Simulation summary

NH2- and NH-covered beta-phase Si3N4(0001) (6.0 and 6.0 per nm², respectively), C atom (in a molecule with no bond to the surface; bonded to 3 H and N; one of 4 alike) of intact adsorbed W(NtBu)2(NMe2)2, at a coverage of 0.67/nm² by r²SCAN ΔSCF on r²SCAN+rVV10 geometries (remark: not checked against measurements) -> C 1s XPS binding-energy shift relative to the C with 3 H neighbours and one N neighbour in gas-phase W(NtBu)2(NMe2)2 -0.91 eV, initial-state part of the C 1s shift (relative to C bonded to 3 H and N in gaseous W(NtBu)2(NMe2)2) -0.05 eV, final-state (screening) part of the C 1s shift (relative to C bonded to 3 H and N in gaseous W(NtBu)2(NMe2)2) -0.86 eV
Mo3Si (Pm-3n), P trapped at a vacancy of Mo, P next to 6 Mo and 3 Si by DFT-r2SCAN -> nearest P–Mo separation 2.34 Å, nearest P–Si separation 2.39 Å, distance from P to the nearest ideal Mo lattice site (vacant) 0.57 Å
alpha-arsenic telluride (C2/m, monoclinic), vanadium substituting for As, 4i Wyckoff site, 6 Te neighbours, mean distance 2.87 Å by DD-RSH-CAM -> nearest-neighbor V-Te distance (charge state 0) 2.75 Å, magnitude of the V displacement from its lattice site for defect charge 0 0.15 Å, nearest-neighbor V-Te distance (charge state -1) 2.81 Å, magnitude of the V displacement from its lattice site for defect charge -1 0.15 Å
reaction of BF(CH3)2 with HF to form BF2CH3 and CH4 in the gas phase by ωB97M-V//ωB97X-D3(BJ) -> Eckart transmission coefficient for the highest-energy transition state at 100 °C 2.7, Eckart transmission coefficient for the highest-energy transition state at 200 °C 1.8, Eckart transmission coefficient for the highest-energy transition state at 300 °C 1.5, Eckart transmission coefficient for the highest-energy transition state at 400 °C 1.3